Simulation summary

ferroelectric lithium metatantalate, interstitial Ar atom (Ar_i)
functional: DFT-HSE06
remark: the guest may have taken a host atom's site
d_NN(Ar–Li) at q = +4: 2.19 Å
d_NN(Ar–Li) at q = +3: 2.20 Å
d_NN(Ar–Li) at q = +2: 2.20 Å
d_NN(Ar–O) at q = 0: 2.40 Å